{"formula": "BeCaSiO4", "sg": "P1, no. 1", "xc": "G₀W₀@r²SCAN", "theoretical minimum direct gap minus fundamental gap from G0W0, excluding exciton binding [eV]": 0.06}